DFT results

According to DFT (r2SCAN), a configurationally random alloy of Cr2Ga0.5Ge0.5C [P6_3/mmc, no. 194] has a mixing energy of -2.1 meV/atom, an interaction parameter of -0.034 eV per shared site, a net spin moment of 0.00 μB/atom, a density of 6.59 g/cm³ and a volume above Vegard's law of -0.8 %.
According to DFT (r2SCAN), a configurationally random alloy of Sc0.75Zr2.25Fe2Si3 [Cmcm, no. 63] has a mixing energy of 6.0 meV/atom, an interaction parameter of 0.086 eV per shared site, a density of 5.64 g/cm³ and a volume above Vegard's law of 0.0 %.
According to r²SCAN+rVV10, a configurationally random alloy of In0.5Ca0.5Te [Fm-3m, no. 225] has a mixing energy of 68.2 meV/atom, an interaction parameter of 0.545 eV per shared site, a density of 5.46 g/cm³ and a volume above Vegard's law of 1.3 %.
At the DFT (r2SCAN) level, a configurationally random alloy of FeAl0.733Si0.267 [P4/mmm, no. 123] shows a mixing energy of 1.9 meV/atom, an interaction parameter of 0.019 eV per shared site, a net spin moment of 0.00 μB/atom, a density of 5.97 g/cm³ and a volume above Vegard's law of -3.2 %.
At the DFT (r2SCAN) level, a configurationally random alloy of LuDyO3 [Ia-3, no. 206] shows a mixing energy of 2.7 meV/atom, an interaction parameter of 0.027 eV per shared site, a density of 8.90 g/cm³ and a volume above Vegard's law of 0.0 %.
At the r²SCAN+rVV10 level, a configurationally random alloy of Mg0.75Mn0.25Se [P6_3mc, no. 186] shows a mixing energy of 6.2 meV/atom, an interaction parameter of 0.066 eV per shared site, a density of 3.57 g/cm³ and a volume above Vegard's law of 0.3 %.
According to DFT (r2SCAN), a configurationally random alloy of ZnSn0.75Ge0.25P2 [I-42d, no. 122] has a mixing energy of 7.7 meV/atom, an interaction parameter of 0.165 eV per shared site, a density of 4.44 g/cm³ and a volume above Vegard's law of 0.1 %.
According to DFT (r2SCAN), a random alloy of ZrGe0.5Si1.5 [Cmcm] has a mixing energy of 8.3 meV/atom, an interaction parameter of 0.066 eV per shared site, a density of 5.49 g/cm³ and a volume above Vegard's law of 0.0 %.
According to DFT (r2SCAN), a configurationally random alloy of InV0.5P0.5O4 [Cmcm, no. 63] has a mixing energy of 7.8 meV/atom, an interaction parameter of 0.188 eV per shared site, a density of 4.74 g/cm³ and a volume above Vegard's law of -0.1 %.
At the DFT (r2SCAN) level, a configurationally random alloy of Lu0.25Tb0.75VO4 [I4_1/amd, no. 141] shows a mixing energy of 1.1 meV/atom, an interaction parameter of 0.035 eV per shared site, a density of 5.80 g/cm³ and a volume above Vegard's law of 0.0 %.
At the DFT (r2SCAN) level, a configurationally random alloy of Cu1.25In0.75O [Pn-3m, no. 224] (remark: The cell didn't keep the structure that is given, since its atoms moved up to 2.3 Å from their sites and it was strained by 8%, so its values are those of a distorted form) shows a mixing energy of -88.0 meV/atom, an interaction parameter of -0.563 eV per shared site, a density of 6.50 g/cm³ and a volume above Vegard's law of 0.7 %.
According to DFT (r2SCAN), a configurationally random alloy of Cr0.5Nb1.5B3 [Cmcm, no. 63] has a mixing energy of 41.5 meV/atom, an interaction parameter of 0.554 eV per shared site, a density of 6.76 g/cm³ and a volume above Vegard's law of 2.0 %.
At the DFT (r2SCAN) level, a configurationally random alloy of MgSiP1.767As0.233 [I-42d, no. 122] shows a mixing energy of 1.8 meV/atom, an interaction parameter of 0.035 eV per shared site, a density of 2.45 g/cm³ and a volume above Vegard's law of -0.1 %.
According to DFT (r2SCAN), a configurationally random alloy of Ru0.733Rh0.267Al [Pm-3m, no. 221] has a mixing energy of -25.1 meV/atom, an interaction parameter of -0.257 eV per shared site, a density of 8.07 g/cm³ and a volume above Vegard's law of -0.1 %.
According to DFT (r2SCAN), a configurationally random alloy of Hf1.5Ti1.5Ni20B6 [Fm-3m, no. 225] has a mixing energy of 0.9 meV/atom, an interaction parameter of 0.035 eV per shared site, a density of 9.05 g/cm³ and a volume above Vegard's law of 0.0 %.
At the DFT (r2SCAN) level, a random alloy of Sc2Ge0.5Si1.5O7 [C2/m] shows a mixing energy of 3.0 meV/atom, an interaction parameter of 0.089 eV per shared site, a density of 3.61 g/cm³ and a volume above Vegard's law of 0.0 %.